First-principles data

Compound & Space group & Case & Method & Remark & Result \\
\hline
monoclinic Sr₂SiO₄ & - & substitutional hafnium on the strontium site (8-fold site), on 1 of 8 sublattice sites & revM06 & - & calculated widest gap near the Fermi level 5.333 eV; calculated gap between filled and empty levels 2.511 eV; net spin moment of the cell 2 μB \\
tetragonal GaZn₄Pt₅(101) & P4/mmm, tetragonal & 11.2 Å thick layer & PET-OMat-S (machine-learned potential) & - & surface energy 1.4 J/m2 \\
TiW6 & R-3 & - & optB88-vdW & doubtful: it includes the strain energy of another functional's geometry & energy of formation -0.1 eV/atom \\
rhombohedral Zn₄HgS₂Te₃(112̄0) & R3m, rhombohedral & 6.2 Å thick layer & HSE06 & - & calculated smallest direct gap 2.377 eV \\
tetragonal SnAuNi₂(101) & I4/mmm, tetragonal & 4.4 Å thick layer & r2SCAN & doubtful & density of states within about 0.2 eV of the Fermi level 0.676 states/eV per atom \\
trigonal SbTeCl & P3m1, trigonal & 2D slab, 2-layer slab & PBEsol+D3(BJ) & - & calculated smallest direct gap 0.845 eV \\
rhombohedral AlAg₆(0001) & R3̄, rhombohedral & 9.3 Å thick layer & LDA & - & density of states within about 0.2 eV of the Fermi level 0.308 states/eV per atom \\
cubic RuWNbTa(110) & F4̄3m, cubic & 4.5 Å thick layer & r2SCAN+SOC & doubtful: it includes the strain energy of another functional's geometry & surface energy 2.8 J/m2 \\
Cs2Ga2As2O & C2/m & (110) surface, 7.6 Å film & HSE06 & - & electron affinity 1.3 eV \\
orthorhombic PdRh₂Y₅ & Fmmm, orthorhombic & neutral palladium antisite on the rhodium site, supercell size: 32 atoms & HSE06 & - & density of states within about 0.4 eV of the Fermi level 0.685 states/eV per atom \\
HfNb2Al2 & P4/mbm & Ge substituting for Al, 1 in 12 & rVV10 & - & density of states within about 0.4 eV of the Fermi level 0.618 states/eV per atom \\
rhombohedral GaFe₆ & R3̄m, rhombohedral & - & MACE-MPA-0 (machine-learned potential) & without LO-TO splitting & top optical phonon 247 cm-1 \\
Ag2In4BiSbTe4 & C222 & - & B3PW91 & - & calculated band gap 0.3 eV \\
orthorhombic CuAu & Pmma, orthorhombic & neutral missing gold atom, supercell size: 32 atoms & BEEF-vdW & - & density of states within about 0.4 eV of the Fermi level 0.285 states/eV per atom \\
trigonal Pd₂TiO₆ & P3̄1m, trigonal & - & evGW@r2SCAN & - & calculated band gap 2.0 eV \\
tetragonal Sn₄Au₃Ba₂Ge & P4̄m2, tetragonal & neutral missing tin atom (site 2 of 3), relative to the pure elements, supercell of 30 atoms & r2SCAN & - & defect formation energy 0.9 eV \\